DFT results

Compound  System  Method  Remark  Core-level C 1s binding-energy shift (relative to C bonded to 3 H and Si in gaseous SiMe3Cl) [eV]  Initial-state part of the C 1s shift (relative to C bonded to 3 H and Si in gaseous SiMe3Cl) [eV]  Final-state (screening) part of the C 1s shift (relative to C bonded to 3 H and Si in gaseous SiMe3Cl) [eV]
bare amorphous InGaZnO4  C atom (bonded to 3 H and Si; one of 3 alike) of intact adsorbed SiMe3Cl, coverage 0.86 per nm²  r2SCAN ΔSCF on r2SCAN+rVV10 geometries  not checked against measurements; one small patch, and a learned potential made the glass; at best metastable, as a reacted form is lower  0.06  1.10  -1.04